| Crystal | Space group | Theory | Result |
|---|---|---|---|
| Pb4Sn2S3Se3 | C2/m | PBEsol | computed E_gap 0.00 eV |
| Bi2P2Te4I3Br | Cm | r2SCAN+D3(BJ) | hole effective mass mh* harmonically averaged over directions 1.112 mₑ; max. Γ phonon freq. (computed cell) 292.3 cm⁻¹; formation energy referenced to the Pm phases of BiPTe₂I₂ and BiPTe₂Br₂ 2.778 meV/atom |